Computed values

* bare Co(0001), N atom (bonded to 3 C; one of 2 alike) of intact adsorbed 1,3-dimethylimidazol-2-ylidene, coverage 1.19 per nm²: r2SCAN ΔSCF on r2SCAN+rVV10 geometries (remark: not checked against measurements; the hole is probably overscreened in this small cell) core-level N 1s binding-energy shift (relative to N bonded to 3 C in gaseous IMe, after adding the adsorbate-free surface's work function) -0.15 eV, final-state (screening) part of the N 1s shift (relative to N bonded to 3 C in gaseous IMe, after adding the adsorbate-free surface's work function) -2.38 eV
* bare monoclinic HfO2(001), N atom (bonded to N and O) of intact adsorbed N2O, coverage 0.95 per nm²: PBEsol ΔSCF on r2SCAN+rVV10 geometries (remark: not checked against measurements; the surface is metastable, as it has a lower form; less sure, as electrons probably drifted into a level that the hole pulls down) core-level N 1s binding-energy shift (relative to N bonded to N and O in gaseous N2O) -5.39 eV
* cubic yttria, germanium–nitrogen complex (Ge_Y–N_O), charge 0, on the Y site with 6 O at 2.25 to 2.33 Å, atom: N with 1 Ge at 1.83 Å and 3 Y at 2.39 to 2.45 Å, part of the defect: r2SCAN ΔSCF (remark: such values missed their lab check) N 1s core-level binding energy shift relative to substitutional N on the O site in charge state -1 1.55 eV, N 1s BE shift due to initial-state effects, relative to the N-on-O defect at q = -1 1.45 eV, N 1s XPS shift due to final-state effects (referenced to nitrogen substituting for oxygen in the -1 charge state) 0.10 eV
* pristine C54 TiSi₂(001), N atom (bonded to H, and to 2 Si and 2 Ti of the surface) of intact adsorbed NH, θ = 0.64 nm⁻²: RPBE ΔSCF on r2SCAN+rVV10 geometries (remark: not checked against measurements; the thin slab distorts; the surface is metastable, as it has a lower form) work-function-corrected N 1s binding energy shift vs. N with 3 bonded H neighbours in NH₃ vapour (Φ of the adsorbate-free surface added) -3.24 eV
* clean (101̄0)-oriented GaN surface, N atom (in NH2; bonded to 2 H, and to 2 Ga of the surface) of the adsorbed product of the step NH3 → NH2* + H* (NH3 dissociates at a bond to H), θ = 1.01 nm⁻²: PBEsol ΔSCF on r2SCAN+rVV10 geometries (remark: not checked against measurements; the product may have lower forms) N 1s binding energy shift relative to N bonded to 3 H in gas-phase NH₃ -1.82 eV
* Al₂SiO₅-on-GaN heterostructure with (0001) substrate orientation, N atom (bonded to 3 Ga at 1.85 to 1.86 Å; 0.0 Å from the defect's centre; 1.1 Å into the GaN from the interface at the N face (000-1) of GaN) at an N dangling bond (backed by three Ga) (charge -1; 1.1 Å into the GaN from the interface at the N face (000-1) of GaN) in a stack: HSE06 ΔSCF (remark: atoms' shifts narrowly missed their lab check; one small model of the interface) N 1s binding energy shift referenced to the average in the interior of defect-free GaN -1.73 eV
* am-Al₂O₃ with a surface OH concentration of 7.2 per nm², N atom (bonded to 2 C and Hf, and to Al of the surface) of intact adsorbed Hf(NEtMe)4, θ = 0.45 nm⁻²: PBEsol ΔSCF on r2SCAN+rVV10 geometries (remark: not checked against measurements; one small patch, and a learned potential made the glass; the surface is metastable, as it has a lower form; at best metastable, as a reacted form is lower) ΔBE(N 1s) relative to N bonded to 2 C and 1 Hf in Hf(NEtMe)4(g) 0.48 eV
* SiO2 on the polar faces of GaN, N atom (bonded to 4 Ga at 1.91 to 1.99 Å; 2.1 Å from the defect's centre; 1.5 Å into the GaN from the interface at the Ga face (0001) of GaN) at a Ga dangling bond (backed by three N) with added O (charge -1; 0.2 Å into the GaN from the interface at the Ga face (0001) of GaN) in a stack: HSE06 ΔSCF (remark: atoms' shifts narrowly missed their lab check; one small model of the interface) N 1s binding energy shift referenced to the average in the interior of defect-free GaN -0.77 eV